Relaxed structures from a DFT study of Mg on Si's site at the perfect 60° dislocation in Si (Fd-3m)

They can include metastable forms and reference structures, such as a clean host or a free molecule. Learned potentials proposed many of the starting structures, and made any amorphous part.

The defect in the dipole's cell (MgSi575, charge +2), relaxed in r2SCAN:
576
Lattice="18.2425 -18.9558 -1.0481 21.6862 18.9558 0.6063 0 0 15.3992" pbc="T T T"
Si 17.629 -2.758 -0.064
Si 23.829 -0.422 -0.135
Si 25.962 0.434 -0.088
Si 19.807 -16.201 -0.008
Si 15.384 -15.425 -0.001
Si 22.094 -15.403 0.011
Si 20.042 -6.726 0.046
Si 15.473 -3.594 -0.003
Si 22.101 -3.569 -0.026
Si 24.312 -2.761 -0.005
Si 15.611 -13.081 0.106
Si 22.266 -13.035 0.063
Si 17.822 -12.255 0.068
Si 24.54 -12.274 0.109
Si 17.878 -9.894 0.093
Si 24.588 -9.882 0.108
Si 20.091 -9.092 0.073
Si 13.493 -6.834 0.131
Si 26.839 -6.667 0.131
Si 15.638 -5.949 0.073
Si 22.255 -5.935 0.051
Si 29.094 -3.273 0.135
Si 11.298 -3.169 0.134
Si 13.528 -9.154 0.156
Si 26.843 -9.085 0.172
Si 29.079 -5.757 0.207
Si 11.327 -9.89 0.323
Si 31.516 -2.608 0.339
Si 10.895 -0.921 0.325
Si 9.126 -6.14 0.465
Si 38.789 -0.425 0.499
Si 32.255 -0.293 0.458
Si 34.507 0.413 0.513
Si 6.912 -6.791 0.59
Si 9.145 -3.855 0.585
Si 34.812 2.762 0.625
Si 4.995 -2.738 0.75
Si 30.708 3.826 0.833
Si 33.001 6.76 0.852
Si 5.435 -0.403 0.961
Si 7.71 0.319 1.033
Si 1.137 0.41 0.961
Si 30.786 6.109 0.974
Si 8.4 2.627 1.131
Si 28.592 9.857 1.116
Si 28.597 3.071 1.322
Si 10.849 3.295 1.346
Si 10.844 5.746 1.301
Si 26.457 6.765 1.301
Si 13.088 9.06 1.323
Si 26.403 9.095 1.29
Si 24.304 13.067 1.341
Si 29.069 0.813 1.365
Si 17.683 5.913 1.446
Si 24.296 5.924 1.419
Si 13.099 6.635 1.369
Si 19.897 6.706 1.446
Si 19.839 9.072 1.407
Si 15.344 9.862 1.381
Si 22.051 9.876 1.38
Si 22.098 12.238 1.395
Si 15.386 12.259 1.374
Si 17.661 13.021 1.412
Si 24.464 15.421 1.415
Si 15.636 2.73 1.506
Si 17.851 3.547 1.531
Si 17.829 15.392 1.455
Si 20.115 16.186 1.467
Si 22.287 2.735 1.592
Si 24.427 3.572 1.56
Si 13.98 -0.449 1.673
Si 20.534 -0.419 1.748
Si 16.123 0.392 1.671
Si 22.712 0.392 1.771
Si 16.461 -16.23 1.909
Si 18.713 -15.401 1.91
Si 18.75 -3.568 1.88
Si 14.377 -2.799 1.915
Si 20.939 -2.768 1.876
Si 27.152 -0.322 1.883
Si 18.913 -13.041 1.983
Si 14.564 -12.261 2.044
Si 21.155 -12.243 1.985
Si 21.211 -9.874 1.999
Si 16.789 -9.098 2.023
Si 23.451 -9.089 2.021
Si 16.732 -6.743 2.001
Si 23.414 -6.709 1.989
Si 18.919 -5.931 1.962
Si 25.65 -5.9 2.03
Si 12.361 -3.902 2.039
Si 25.541 -3.518 1.952
Si 27.78 -2.627 2.021
Si 14.603 -9.924 2.078
Si 27.974 -9.923 2.116
Si 30.224 -6.626 2.141
Si 12.433 -6.184 2.107
Si 32.512 -5.876 2.242
Si 10.23 -9.162 2.284
Si 32.638 -3.485 2.265
Si 34.986 -2.757 2.338
Si 31.222 0.683 2.337
Si 10.227 -6.862 2.353
Si 35.506 -0.426 2.429
Si 37.765 0.379 2.441
Si 5.866 -5.962 2.535
Si 8.13 -2.943 2.541
Si 5.944 -3.635 2.643
Si 33.933 3.619 2.628
Si 31.735 2.939 2.687
Si 34.044 5.945 2.748
Si 10.85 -0.885 2.771
Si 2.187 -0.395 2.889
Si 4.472 0.411 2.926
Si 29.704 6.823 2.948
Si 8.57 -0.66 2.953
Si 4.945 2.748 2.986
Si 29.691 9.126 3.016
Si 7.295 3.47 3.056
Si 7.417 5.859 3.091
Si 27.549 6.01 3.225
Si 9.709 6.599 3.202
Si 11.964 9.9 3.231
Si 25.315 9.919 3.207
Si 25.349 12.25 3.248
Si 12.161 2.632 3.328
Si 14.293 5.879 3.317
Si 23.196 6.725 3.337
Si 16.485 9.072 3.316
Si 23.138 9.081 3.302
Si 18.725 9.857 3.333
Si 18.773 12.228 3.336
Si 21.013 13.027 3.329
Si 14.415 3.498 3.4
Si 27.648 3.678 3.356
Si 21.01 5.914 3.382
Si 16.53 6.69 3.36
Si 21.191 15.391 3.385
Si 23.434 16.221 3.364
Si 12.698 0.314 3.503
Si 18.989 2.747 3.494
Si 25.547 2.786 3.489
Si 21.17 3.553 3.493
Si 17.223 -0.419 3.641
Si 19.39 0.399 3.646
Si 23.894 -0.406 3.729
Si 19.791 -16.194 3.833
Si 15.483 -3.596 3.844
Si 22.105 -3.561 3.822
Si 11.222 -2.986 3.845
Si 17.635 -2.763 3.794
Si 24.324 -2.752 3.849
Si 26.047 0.475 3.772
Si 15.458 -15.434 3.867
Si 22.081 -15.394 3.855
Si 15.623 -13.078 3.949
Si 22.262 -13.028 3.911
Si 17.832 -12.254 3.918
Si 17.884 -9.891 3.942
Si 20.096 -9.088 3.923
Si 20.046 -6.721 3.893
Si 15.64 -5.952 3.93
Si 22.26 -5.929 3.9
Si 24.539 -12.268 3.955
Si 24.589 -9.875 3.956
Si 13.54 -9.178 4.035
Si 26.847 -9.08 4.021
Si 13.51 -6.867 4.037
Si 26.839 -6.656 3.978
Si 29.092 -5.772 4.043
Si 29.082 -3.324 3.992
Si 11.334 -9.902 4.178
Si 31.515 -2.656 4.188
Si 32.11 -0.332 4.244
Si 9.138 -6.087 4.303
Si 34.43 0.399 4.332
Si 6.923 -6.75 4.432
Si 9.139 -3.791 4.409
Si 38.804 -0.427 4.357
Si 34.924 2.73 4.512
Si 5.017 -2.738 4.611
Si 30.791 3.787 4.691
Si 33.01 6.747 4.707
Si 5.532 -0.414 4.849
Si 1.127 0.417 4.807
Si 30.798 6.082 4.832
Si 7.877 0.298 4.969
Si 8.431 2.633 4.991
Si 28.599 9.897 4.961
Si 26.43 6.851 5.109
Si 26.397 9.164 5.115
Si 10.862 3.303 5.204
Si 10.85 5.751 5.155
Si 13.103 6.636 5.222
Si 13.091 9.059 5.175
Si 15.346 9.861 5.231
Si 22.054 9.875 5.236
Si 22.1 12.239 5.249
Si 15.39 12.256 5.223
Si 24.311 13.061 5.198
Si 28.728 2.965 5.303
Si 17.684 5.911 5.304
Si 24.3 5.943 5.262
Si 19.9 6.704 5.306
Si 19.841 9.072 5.263
Si 17.665 13.017 5.262
Si 17.836 15.385 5.306
Si 24.478 15.419 5.276
Si 20.118 16.186 5.317
Si 15.63 2.732 5.368
Si 22.31 2.751 5.429
Si 17.853 3.543 5.407
Si 24.456 3.59 5.397
Si 13.851 -0.491 5.499
Si 16.022 0.384 5.512
Si 20.546 -0.414 5.587
Si 22.709 0.405 5.598
Si 18.759 -3.567 5.733
Si 20.946 -2.762 5.727
Si 27.239 -0.332 5.731
Si 16.495 -16.234 5.787
Si 18.735 -15.404 5.778
Si 18.916 -13.042 5.839
Si 21.157 -12.242 5.84
Si 23.415 -6.707 5.84
Si 18.931 -5.927 5.814
Si 12.29 -3.727 5.803
Si 25.54 -3.514 5.807
Si 14.38 -2.799 5.755
Si 14.593 -12.27 5.898
Si 14.629 -9.943 5.938
Si 21.212 -9.872 5.852
Si 16.801 -9.092 5.874
Si 23.452 -9.087 5.873
Si 16.746 -6.736 5.853
Si 12.389 -6.051 5.923
Si 25.651 -5.897 5.883
Si 27.79 -2.649 5.873
Si 27.974 -9.918 5.966
Si 30.229 -6.619 5.995
Si 10.242 -9.132 6.122
Si 32.519 -5.88 6.095
Si 32.643 -3.492 6.123
Si 10.223 -6.831 6.192
Si 34.988 -2.763 6.185
Si 31.379 0.644 6.226
Si 35.477 -0.427 6.251
Si 37.755 0.38 6.282
Si 5.882 -5.942 6.388
Si 8.193 -2.937 6.414
Si 29.098 0.878 6.403
Si 5.987 -3.615 6.505
Si 31.84 2.934 6.528
Si 34.016 3.63 6.478
Si 34.075 5.955 6.599
Si 2.165 -0.391 6.723
Si 4.432 0.42 6.738
Si 4.935 2.753 6.825
Si 29.714 6.864 6.78
Si 8.772 -0.712 6.91
Si 7.289 3.484 6.895
Si 7.414 5.869 6.936
Si 29.703 9.162 6.852
Si 27.513 6.184 7.035
Si 9.707 6.606 7.05
Si 27.588 3.905 7.087
Si 11.964 9.903 7.08
Si 25.333 9.914 7.075
Si 25.367 12.252 7.107
Si 12.158 2.602 7.187
Si 14.289 5.873 7.17
Si 21.035 5.915 7.24
Si 16.525 6.69 7.212
Si 23.219 6.728 7.197
Si 16.482 9.071 7.168
Si 23.151 9.084 7.157
Si 18.721 9.858 7.184
Si 18.77 12.228 7.189
Si 21.009 13.028 7.18
Si 21.184 15.39 7.236
Si 23.422 16.224 7.208
Si 25.591 2.796 7.316
Si 14.402 3.489 7.254
Si 12.761 0.291 7.427
Si 19.049 2.757 7.359
Si 21.254 3.558 7.372
Si 17.232 -0.407 7.463
Si 19.414 0.405 7.487
Si 17.632 -2.751 7.638
Si 23.835 -0.402 7.556
Si 25.975 0.442 7.566
Si 19.805 -16.2 7.7
Si 15.467 -15.435 7.738
Si 22.093 -15.401 7.715
Si 20.049 -6.719 7.747
Si 15.478 -3.586 7.699
Si 22.108 -3.557 7.673
Si 24.321 -2.741 7.699
Si 15.628 -13.082 7.814
Si 22.266 -13.032 7.765
Si 17.834 -12.251 7.774
Si 24.542 -12.27 7.81
Si 17.886 -9.889 7.796
Si 24.591 -9.875 7.809
Si 20.098 -9.085 7.776
Si 13.502 -6.821 7.831
Si 26.842 -6.65 7.83
Si 15.646 -5.94 7.775
Si 22.262 -5.925 7.752
Si 29.097 -3.311 7.85
Si 11.301 -3.161 7.833
Si 13.544 -9.139 7.854
Si 26.849 -9.076 7.873
Si 29.096 -5.764 7.897
Si 11.345 -9.866 8.018
Si 31.538 -2.646 8.045
Si 10.896 -0.914 8.025
Si 32.23 -0.34 8.143
Si 9.132 -6.125 8.164
Si 38.791 -0.424 8.213
Si 34.5 0.39 8.207
Si 6.914 -6.758 8.286
Si 9.148 -3.843 8.284
Si 4.996 -2.738 8.449
Si 34.935 2.728 8.386
Si 30.84 3.856 8.453
Si 33.03 6.786 8.542
Si 5.434 -0.403 8.661
Si 7.708 0.318 8.732
Si 1.139 0.41 8.669
Si 30.82 6.141 8.659
Si 8.395 2.627 8.829
Si 28.598 9.898 8.807
Si 29.056 0.936 8.85
Si 28.701 3.201 8.96
Si 10.843 3.295 9.044
Si 10.842 5.747 9
Si 26.46 6.836 9.014
Si 13.087 9.061 9.025
Si 26.409 9.152 8.998
Si 24.307 13.066 9.043
Si 17.688 5.916 9.15
Si 24.331 5.939 9.126
Si 13.097 6.636 9.07
Si 19.842 9.075 9.11
Si 15.345 9.862 9.084
Si 22.054 9.879 9.083
Si 22.098 12.24 9.096
Si 15.388 12.257 9.081
Si 17.663 13.02 9.116
Si 24.465 15.42 9.116
Si 15.639 2.733 9.21
Si 17.853 3.551 9.241
Si 19.902 6.71 9.151
Si 17.829 15.389 9.164
Si 20.116 16.188 9.172
Si 22.444 2.767 9.326
Si 24.639 3.602 9.307
Si 13.982 -0.443 9.376
Si 16.124 0.396 9.376
Si 20.569 -0.398 9.456
Si 27.218 -0.285 9.503
Si 22.759 0.413 9.484
Si 18.731 -15.401 9.635
Si 18.76 -3.558 9.579
Si 14.382 -2.791 9.617
Si 20.949 -2.75 9.575
Si 16.488 -16.236 9.657
Si 18.919 -13.039 9.691
Si 14.57 -12.257 9.744
Si 21.159 -12.238 9.689
Si 21.217 -9.868 9.701
Si 16.792 -9.093 9.725
Si 23.456 -9.079 9.723
Si 16.739 -6.738 9.702
Si 23.423 -6.697 9.689
Si 18.925 -5.921 9.663
Si 25.659 -5.882 9.733
Si 12.367 -3.889 9.74
Si 25.552 -3.494 9.653
Si 27.795 -2.608 9.714
Si 14.607 -9.92 9.779
Si 27.973 -9.923 9.817
Si 12.445 -6.168 9.807
Si 30.224 -6.62 9.851
Si 10.253 -9.126 9.977
Si 32.513 -5.877 9.953
Si 32.628 -3.488 9.991
Si 34.978 -2.76 10.047
Si 31.174 0.709 9.953
Si 10.241 -6.833 10.053
Si 35.48 -0.427 10.142
Si 5.867 -5.955 10.24
Si 8.131 -2.94 10.242
Si 37.751 0.379 10.152
Si 5.944 -3.63 10.347
Si 31.755 2.944 10.33
Si 33.954 3.627 10.321
Si 34.05 5.952 10.439
Si 10.848 -0.883 10.47
Si 2.189 -0.396 10.593
Si 4.475 0.409 10.629
Si 29.742 6.922 10.618
Si 8.57 -0.658 10.653
Si 4.945 2.747 10.688
Si 29.713 9.205 10.705
Si 7.294 3.469 10.757
Si 7.417 5.859 10.792
Si 27.598 6.127 10.922
Si 9.708 6.599 10.901
Si 11.961 9.902 10.931
Si 25.319 9.928 10.926
Si 12.155 2.632 11.025
Si 14.291 5.88 11.016
Si 23.211 6.726 11.041
Si 16.483 9.073 11.019
Si 23.144 9.081 11.003
Si 18.723 9.859 11.034
Si 18.772 12.229 11.04
Si 25.35 12.257 10.958
Si 21.014 13.029 11.031
Si 14.407 3.498 11.096
Si 28.076 3.859 11.09
Si 21.025 5.915 11.082
Si 16.527 6.693 11.059
Si 21.192 15.391 11.088
Si 23.436 16.22 11.067
Si 12.695 0.315 11.203
Si 19.025 2.75 11.183
Si 21.218 3.557 11.181
Si 17.232 -0.418 11.34
Si 19.402 0.401 11.345
Si 25.898 2.873 11.284
Si 23.981 -0.358 11.433
Si 19.805 -16.197 11.549
Si 15.484 -3.6 11.544
Si 22.122 -3.535 11.518
Si 11.222 -2.984 11.546
Si 17.636 -2.764 11.494
Si 24.344 -2.721 11.548
Si 26.174 0.523 11.454
Si 15.422 -15.429 11.587
Si 22.09 -15.394 11.562
Si 22.265 -13.029 11.613
Si 17.829 -12.251 11.622
Si 17.885 -9.887 11.643
Si 20.099 -9.08 11.623
Si 20.055 -6.71 11.592
Si 15.635 -5.959 11.631
Si 22.272 -5.911 11.599
Si 15.616 -13.076 11.654
Si 24.54 -12.267 11.656
Si 24.589 -9.876 11.657
Si 13.521 -9.195 11.733
Si 26.846 -9.08 11.721
Si 13.502 -6.879 11.736
Si 26.835 -6.657 11.681
Si 29.071 -3.318 11.693
Si 29.083 -5.766 11.75
Si 11.308 -9.922 11.871
Si 31.485 -2.631 11.897
Si 32.023 -0.288 11.928
Si 9.139 -6.084 12.005
Si 34.368 0.417 12.025
Si 6.924 -6.746 12.138
Si 9.139 -3.788 12.112
Si 38.799 -0.429 12.06
Si 30.45 3.794 12.104
Si 34.868 2.743 12.233
Si 5.019 -2.74 12.316
Si 32.978 6.716 12.394
Si 1.126 0.416 12.509
Si 30.746 6.073 12.501
Si 5.536 -0.416 12.552
Si 7.879 0.298 12.67
Si 8.432 2.632 12.691
Si 28.603 9.904 12.666
Si 26.455 6.839 12.842
Si 26.406 9.154 12.83
Si 10.86 3.303 12.903
Si 10.849 5.751 12.854
Si 13.101 6.638 12.92
Si 13.088 9.063 12.876
Si 15.344 9.863 12.934
Si 22.054 9.876 12.933
Si 22.101 12.239 12.948
Si 15.386 12.257 12.933
Si 24.312 13.063 12.905
Si 17.682 5.909 12.997
Si 24.32 5.939 12.962
Si 19.898 6.704 12.999
Si 19.841 9.072 12.96
Si 17.662 13.017 12.965
Si 17.83 15.385 13.013
Si 24.479 15.419 12.979
Si 20.114 16.184 13.019
Si 15.625 2.729 13.053
Si 22.371 2.756 13.102
Si 17.848 3.541 13.082
Si 24.539 3.588 13.092
Si 13.847 -0.496 13.196
Si 16.018 0.379 13.206
Si 20.571 -0.409 13.278
Si 22.744 0.411 13.293
Mg 28.732 2.025 13.289
Si 18.763 -3.567 13.431
Si 20.951 -2.759 13.424
Si 16.476 -16.232 13.489
Si 18.724 -15.405 13.479
Si 18.913 -13.044 13.539
Si 21.153 -12.246 13.539
Si 23.408 -6.718 13.539
Si 18.93 -5.929 13.512
Si 12.285 -3.737 13.502
Si 25.521 -3.543 13.498
Si 14.376 -2.806 13.453
Si 27.245 -0.339 13.485
Si 14.562 -12.283 13.594
Si 14.611 -9.954 13.636
Si 21.208 -9.878 13.55
Si 16.788 -9.1 13.572
Si 23.446 -9.095 13.572
Si 16.743 -6.742 13.551
Si 12.381 -6.064 13.623
Si 25.64 -5.919 13.588
Si 27.756 -2.668 13.565
Si 27.974 -9.919 13.666
Si 30.217 -6.614 13.707
Si 10.226 -9.155 13.823
Si 32.505 -5.864 13.796
Si 32.627 -3.469 13.826
Si 10.215 -6.85 13.892
Si 34.974 -2.75 13.884
Si 35.447 -0.412 13.939
Si 31.31 0.671 13.944
Si 37.734 0.384 13.974
Si 5.883 -5.95 14.097
Si 8.191 -2.94 14.117
Si 31.487 2.994 14.132
Si 33.777 3.637 14.114
Si 5.988 -3.622 14.211
Si 34.032 5.944 14.295
Si 2.168 -0.392 14.421
Si 4.435 0.421 14.438
Si 4.945 2.752 14.528
Si 29.685 6.818 14.481
Si 8.772 -0.715 14.612
Si 7.296 3.484 14.596
Si 7.417 5.869 14.636
Si 29.688 9.124 14.552
Si 29.326 -0.227 14.655
Si 27.519 6.035 14.737
Si 9.709 6.606 14.75
Si 27.578 3.73 14.779
Si 11.962 9.909 14.78
Si 25.334 9.905 14.781
Si 25.367 12.244 14.811
Si 12.158 2.599 14.884
Si 14.403 3.487 14.947
Si 14.287 5.872 14.867
Si 21.026 5.912 14.929
Si 16.523 6.687 14.907
Si 23.212 6.726 14.887
Si 16.481 9.068 14.866
Si 23.148 9.082 14.851
Si 18.72 9.856 14.882
Si 18.769 12.226 14.888
Si 21.009 13.025 14.878
Si 21.185 15.387 14.934
Si 23.421 16.224 14.908
Si 19.024 2.75 15.025
Si 21.221 3.551 15.018
Si 12.759 0.287 15.124
Si 25.532 2.779 15.073
Si 17.227 -0.414 15.152
Si 19.409 0.399 15.17
